First-principles data

compound, system, theory, remark, unsigned vacuum potential jump ΔV_vac between opposite faces [eV], "ΔIP vs. bare film (bulk VBM reference, mean of both surfaces) [eV]"
freestanding (110)-oriented tetragonal ZrO2 (P42/nmc) thin film with a thickness of 8 cation layers, "2 adsorbed H2O per face per 26 Å² surface unit cell, indices based on a 3.6 × 3.6 × 5.2 Å unit cell", HSE06 on r2SCAN+rVV10 geometries, not checked against measurements; sensitive to the arrangement of H, 0.00, -2.08